KAgAlF5 (potassium silver aluminum fluoride) (No. 47), +1.12% shear strain between [001] and [100] by PBEsol => electron band mass 0.65 mₑ
GeSiO4 (C2), +4.5% uniaxial strain along [001], other dimensions held by PBEsol => strain energy E_s 3.359 meV atom⁻¹, applied uniaxial stress (σ > 0 for tension) 1.836 GPa
BaAl4 (I4/mmm) by CHGNet 0.3.0 (machine-learned potential) => volume 23.9 Å³ per atom
CuGaTe2 (P4/mmm) by PBE => density of states within about 0.2 eV of the Fermi energy 0.503 states/eV per atom, mean Fermi velocity ⟨v_F⟩ 7.176 10⁵ m/s, total-energy difference E − E_I-42d 186.0 meV atom⁻¹
Rb2LiCrF6 (rubidium lithium chromium fluoride) (No. 225) by r²SCAN => largest on-site spin moment 2.860 Bohr magnetons
Ni-Co-Al compound NiCo2Al2 (No. 156) by LDA => ρ_calc 6.254 g/cm^3, mean distance to the closest neighbouring atom 2.317 Å, unit-cell edge length a 3.853 Å, length of lattice vector c 4.760 Å, average distance from the Al site to the atoms in its nearest-neighbour shell 2.464 Å
Ag2PbO2 (silver lead oxide) (No. 15), -1.5% biaxial strain in the (001) plane by vdW-DF-cx (remark: doubtful: it relaxed to a cell whose proportions differ from the given one's by over 8%) => orientationally averaged effective hole mass (harmonic average) 1.171 mₑ, strain energy E_s 1.032 meV atom⁻¹, average in-plane stress (tensile positive) -0.672 GPa
Pb5S3Te2 (I4/mmm) by PET-MAD-S 1.6 (machine-learned potential) => volume 30.2 Å³ per atom
GdFe4C4 (P42/n) by PBE+U => volume 9.8 Å³ per atom
SnPbSe2 (tin lead selenide) (No. 166), -3.6% biaxial strain in the (10-10) plane by PBE => softest optical mode frequency at q = 0 (negative if unstable) -32.44 cm^-1
HoMn2CAs (Cmcm) by PBE => enthalpy of formation -0.51 eV atom⁻¹
Cd2SeTe (P3m1), +1.6% biaxial strain in the (0001) plane by PET-OMat-S (machine-learned potential) => softest optical mode frequency at q = 0 (negative if unstable) 32.92 cm^-1
LaCu2AlO4 (lanthanum copper aluminum oxide) (No. 12), at 10 GPa by SevenNet-l3i5+D3(BJ) (machine-learned potential) => volume 12.4 Å³ per atom
ZnSiSe3 (No. 161) by PBE => second-order elastic constant C44 5.19 GPa
W3MoS4Se4 (Cm), +1.6% biaxial strain in the (100) plane, other dimensions held by PBE+D3(BJ) (remark: doubtful) => electron band mass 0.64 mₑ
SrCaTiO4 (I4mm), -3% biaxial strain in the (001) plane, other dimensions held by rigid-ion Morse (force field) => strain energy E_s 23.98 meV atom⁻¹, average in-plane stress (tensile positive) -10.67 GPa
Cr2S3 (R-3) by LDA => unit-cell edge length a 5.671 Å, length of lattice vector c 15.96 Å, ρ_calc 4.488 g/cm^3, mean distance to the closest neighbouring atom 2.303 Å [experimental value: a = 5.939, c = 16.65 Å (rhombohedral), density = 3.77 g/cm³ (rhombohedral)]
TiTaO4 (titanium tantalum oxide) (No. 65) by MACE-MPA-0 (machine-learned potential) => volume 11.4 Å³ per atom
Ba2VTaO6 (barium vanadium tantalum oxide) (No. 123) by PBEsol => B_0 167 GPa
TiCoPd3Si10 (titanium cobalt palladium silicide) (No. 160) by PBE => volume 15.6 Å³ per atom
VTe2 (vanadium telluride), nanosheet, on the lattice of MoTe2 by PBEsol => mean distance to the closest neighbouring atom 2.675 Å, thickness t measured between outermost atomic centres 3.517 Å, average V-site bond length (6 nearest neighbors) 2.675 Å
WMo3S8 (Cm), +1% uniaxial strain along [010] by PBE+D3(BJ) => unit-cell edge length a 12.10 Å, cell length b 3.185 Å, length of lattice vector c 10.90 Å, ρ_calc 5.818 g/cm^3, mean distance to the closest neighbouring atom 2.398 Å, d_min(W–first shell) 2.396 Å
Al-W-Co compound AlWCo4 (No. 216) by PBE => density of states within about 0.2 eV of the Fermi energy 1.322 states/eV per atom, spin polarisation near the Fermi level -12.34 %, largest on-site spin moment 0.325 Bohr magnetons
GeSi3C4 (No. 25), -3% biaxial strain in the (001) plane by rev-vdW-DF2 => computed energy band gap 0.00 eV